We ran r2SCAN on HSE06 geometries on Al_Ga-B_Ga in wurtzite GaN (P6_3mc, no. 186) (charge +1, spin 1/2, about Cs symmetry, nucleus: Al with 4 N at 1.88 to 1.89 Å, part of the defect, 1.89 Å from the atom with the most spin) (remark: the isotropic part lacks core polarization) and found that its a_iso(²⁷Al) is -28.9 MHz and its b(²⁷Al) = (A∥ − A_iso)/2 is 0.81 MHz.
We ran r2SCAN on an In atom (bonded to 5 O and 1 H; to 5 O without the defect; 2.29 Å from the defect) at an O vacancy holding one H (charge -1; as H on metal; the missing O was bonded to 3 In; nearest metals In at 2.0 Å, In at 2.1 Å, In at 2.3 Å, In at 3.1 Å and In at 3.3 Å) in amorphous indium gallium zinc oxide with an atomic ratio of In:Ga:Zn = 4:1:1 (remark: such values missed their lab check, which had only other elements; a learned potential made the glass; metals trap two of the electrons, and in HSE06 such forms are almost never as stable as charge +1; includes a lasting rearrangement of the glass) and found that its C_Q(¹¹⁵In) is 223 MHz and its ηQ is 0.54.
When an O atom (in C3H11AlNO3; bonded to 2 O) of the adsorbed product of the step O-AlH2(NMe3)* + O3 → O-AlH(NMe3)(OOOH)* (earlier: AlH3(NMe3) binds at O-H and loses H as H2) on (101) face of alpha-cristobalite SiO2 carrying 4.9 hydroxyls per square nanometre as single silanols (θ = 0.61 nm⁻²) is calculated with r2SCAN ΔSCF on r2SCAN+rVV10 geometries (remark: not checked against measurements; the product may have lower forms; less sure, as electrons probably drifted into a level that the hole pulls down), the O 1s BE shift relative to gas-phase O3, O bonded to 2 O is -5.65 eV and the core-hole screening contribution to the O 1s shift relative to O bonded to 2 O in the gas-phase O3 molecule is -1.82 eV.
We ran ωB97M-V//r2SCAN+rVV10 on the reaction O-InCl2* + H2O → O-InCl(OH)* + HCl (co-reactant's ligand exchange; following O-H* + InCl3 → O-InCl2* + HCl; the grafted In is bonded to one O and one OH of the surface) on hydroxylated rutile SnO2(110) (4.7 terminal OH nm⁻², 4.7 bridging OH nm⁻²) (1.29 nm² surface cell) (remark: r2SCAN+rVV10 missed its lab check on barriers; other bonds change too; sensitive to the slab's thickness) and found that its effective energy barrier including the desorption step (largest climb from any state to any later state) is 1.59 eV.
When an O atom (neighbours Ga at 1.97 Å (which has 4 O), Ga at 1.99 Å (4 O), Zn at 2.11 Å (4 O), In at 2.30 Å (6 O); 2.21 Å from the defect) at an O vacancy (charge +2; the missing O was bonded to 1 In, 1 Ga and 1 Zn; nearest metals Ga at 2.1 Å, Zn at 2.1 Å, In at 2.3 Å, In at 3.7 Å and In at 3.8 Å) in amorphous In-Ga-Zn oxide (In:Ga:Zn = 2:1:1) (1 eV broadening, energy scale calibrated to ZnO's measured peak) is calculated with r2SCAN with a full core hole (remark: such values missed their lab check; a learned potential made the glass), the onset energy of the oxygen K-edge NEXAFS spectrum at the 0.25 Mb level is 532.09 eV, the O K-edge XAS centroid (528–548 eV) is 538.43 eV, the energy of the 1st of 2 peaks in the oxygen K-edge X-ray absorption spectrum is 534.4 eV and the O K-edge NEXAFS peak energy (2nd peak out of 2) is 543.6 eV.
We ran LAK ΔSCF on r2SCAN geometries on an O atom (neighbours Zn at 1.95 Å (which has 4 O), In at 2.12 Å (4 O), In at 2.15 Å (4 O), Zn at 2.26 Å (4 O); 2.56 Å from the defect) at an O vacancy (charge 0; the missing O was bonded to 1 In, 1 Ga and 2 Zn; nearest metals Ga at 1.6 Å, Zn at 1.7 Å, In at 2.1 Å, Zn at 2.6 Å and Ga at 3.3 Å) in amorphous indium gallium zinc oxide with an atomic ratio of In:Ga:Zn = 1:1:4 (remark: not checked against measurements; a learned potential made the glass) and found that its ΔEB(O 1s) with respect to the pristine-film O average is 0.65 eV.
When atomic Cl adsorbed on Ni/Si-terminated NiSi(111) precovered with 1.9 Me-amd per nm² (1.54 nm² cell, Me-amd: N,N'-dimethylacetamidinate) is calculated with rev-vdW-DF2 (remark: the layer rearranges into a higher form than its reference, and a lower one may exist; the search may have missed a lower arrangement of the layer), the q_Bader(ads) is -0.77 e, the adsorption-induced work function change is -0.32 eV and the highest harmonic vibrational frequency of the adsorbate is 277 1/cm.
We ran r2SCAN on an In atom (bonded to 5 O; 3.77 Å from the defect) at interstitial H (charge -1; as a hydroxyl; nearest metals Zn at 2.6 Å, Zn at 2.7 Å, In at 3.0 Å, Ga at 3.5 Å and In at 3.8 Å) in low-density amorphous InGaZnO4 (4.75 g/cm³) (remark: such values missed their lab check, which had only other elements; a learned potential made the glass; the structure isn't a minimum in HSE06; metals trap two of the electrons, and in HSE06 such forms are almost never as stable as charge +1; includes a lasting rearrangement of the glass) and found that its C_Q(¹¹⁵In) is 258 MHz and its ηQ is 0.44.